Crystal	Symmetry	Theory	Spectral position of the reflectivity minimum [nm]	Reflectivity at the dip wavelength [%]
Al15HfTb4	R-3m	r2SCAN	570	56
CaLaNiSi	R3m	r2SCAN+rVV10	550	40
Au5Ca6Sn	Immm	r2SCAN	460	30
Cu2Pt2Ti	C2/m	r2SCAN	430	54
Au3O12Sc4Sr	Im-3	r2SCAN	750	13
Co3InSc4	P4/mmm	r2SCAN	600	44
Mg8PdPt2	Immm	r2SCAN	500	48
GePTe2Y4	P2/m	r2SCAN+rVV10	480	31
ScMgCu4Al2	P4/mmm	r2SCAN	700	61
MgCuAu14	P4/mmm	r2SCAN	460	42
CaGa3La2Pt4	P-4m2	r2SCAN	410	37
AgAsBiO5	C2/c	r2SCAN	580	10